Calculated properties

When a surface Hf atom (bonded to 7 O, and to F of the adsorbate; 1.9 Å below the adsorbate-free surface's top heavy atom) beside intact adsorbed MoF6 on surface-hydroxylated m-HfO2(-111) (2.3 OH_t and 2.3 OH_br per nm²) (coverage 0.76 per nm²) is calculated with r2SCAN ΔSCF on r2SCAN+rVV10 geometries (remark: its lab check passed, but had no case like this; partly dissociated, with a bond stretched by over 18%; less sure for a transition metal in a compound), the Hf 4f7/2 core-level shift with respect to the substrate line is 0.42 eV, the ΔBE_initial(Hf 4f7/2) vs. substrate peak is 0.31 eV and the core-hole screening contribution to the Hf 4f7/2 BE shift relative to the substrate signal is 0.11 eV.